Computed values

DFT-r2SCAN predicts that a sulfur dopant on a chlorine site (site 2 of 2) in ordered AgCl0.75Br0.25 (I-42m, #121) (1 in 12) has a unit-cell parameter a of 5.836 Å, a cell length c of 12.75 Å, a doped-site bond distance d_avg, averaged over the 4 nearest neighbours of 2.387 Å and a change in average atomic volume of -1.906 %.

LDA (VWN) predicts that a sheet of LuHCl (R-3m) (1 layer) has an average DOS within approximately ±0.2 eV of the Fermi level of 0.146 states/eV per atom.

DFT-PBEsol predicts that a tantalum dopant on a molybdenum site in MoZr2HfC4 (R3m, #160) (1 in 4) has an average DOS within approximately ±0.4 eV of the Fermi level of 0.260 states/eV per atom.

DFT-r2SCAN predicts that an aluminum dopant on a tin site in SnZr3N (Cmcm, #63) (1 in 6) has a unit-cell parameter a of 3.432 Å, a unit cell dimension b of 11.78 Å, a cell length c of 9.019 Å, a doped-site bond distance d_avg, averaged over the 8 nearest neighbours of 2.946 Å and a change in average atomic volume of -0.777 %.

DFT-r2SCAN gives the Pd3CoFe2(110) surface (P4/mmm, #123) (11.2 Å film) a mean nearest-neighbour (NN) spacing of 2.604 Å, a film thickness (nucleus to nucleus) of 9.624 Å and a shortest interatomic distance of 2.559 Å.

DFT-r2SCAN predicts that InHf3P (Cmcm, #63) has a ΔH_f of -0.68 eV/atom.

DFT (LDA) gives an indium dopant on a germanium site in HfGeO4 (I41/amd, #141) (1 in 8) a net spin magnetisation per cell of 0.945 μB and a maximum spin magnetic moment on a single atom of 0.092 μB.

GLLB-SC gives Br substituting for Cl in CsVCl6 (F-43m) (1 in 24) a theoretical largest eigenvalue gap in the neighborhood of the Fermi level of 1.600 eV and a theoretical highest occupied to lowest unoccupied eigenvalue gap of 1.600 eV.

r²SCAN-L gives the ordered TiIn0.5Ga0.5(110) surface (P4/mmm, #123) (6.1 Å film) a theoretical VBM–CBM gap of 0.00 eV.

DFT-r2SCAN predicts that AgCd2GaTe4 (I-42m) has a unit-cell parameter a of 6.467 Å and a cell length c of 12.60 Å.

DFT-HSE06 predicts that the RbBS2(11-20) surface (R-3c, #167) (7.9 Å film) has a theoretical VBM–CBM gap of 3.70 eV.

DFT-r2SCAN predicts that an aluminum dopant on a gallium site in Ga2Cu2NiPdZr2 (P-4m2, #115) (1 in 8) has a substitution energy E_sub of -0.29 eV.

DFT-HSE06 gives a palladium dopant on a silver site (next to 4 Ag and 8 Al) in Al5Ag3 (P-4m2, #115) (1 in 12) an average DOS within approximately ±0.4 eV of the Fermi level of 0.320 states/eV per atom.

HISS predicts that the TaFr2OCl5(100) surface (I4mm, #107) (7.1 Å film) has a theoretical min. direct gap of 4.986 eV.

DFT-r2SCAN predicts that In2ZnS4 (P-42m, #111) has a Debye temperature derived from elastic moduli of 274.3 K.

DFT-r2SCAN predicts that a neutral C vacancy in SrHfB2C2 (P-3m1) (24-atom cell) has a mean outward relaxation of the nearest neighbours around the defect of 0.112 Å and a maximum host-atom displacement of 0.119 Å.

HSE06+D3(BJ) predicts that HfSTe (P3m1) has a theoretical min. direct gap of 1.136 eV.

DFT-HSE06 predicts that neutral interstitial boron in AlV15 (Pm-3m, #221) (32-atom cell) has an average DOS within approximately ±0.4 eV of the Fermi level of 0.880 states/eV per atom.

DFT-HSE06 gives the Al5Cu4Co(100) surface (C2/m, #12) (10.0 Å film) a theoretical VBM–CBM gap of 0.00 eV.

DFT-r2SCAN gives a tungsten dopant on a hafnium site (next to 6 C) in ZrHfCN (P3m1, #156) (1 in 8) an average DOS within approximately ±0.4 eV of the Fermi level of 0.270 states/eV per atom.

DFT-HSE06 predicts that a neutral missing tungsten atom (12-fold site) in a sheet of WSTe (36-atom cell, from the pure elements) has a ΔE_f of 4.44 eV.

HSE06+D3(BJ) gives a 2D sheet of TaZr2Se5Te (Cm, #8) (2 layers) a theoretical VBM–CBM gap of 0.00 eV.

MS-PBEl gives a tin dopant on a bismuth site in PdBi2 (Pa-3, #205) (1 in 16) (remark: doubtful: it includes the strain energy of another functional's geometry) a substitution energy E_sub of -0.10 eV.

DFT-HSE06 predicts that the BiCdS2Cl(010) surface (C2/m, #12) (7.9 Å film) has an E_surf of 0.27 J/m^2.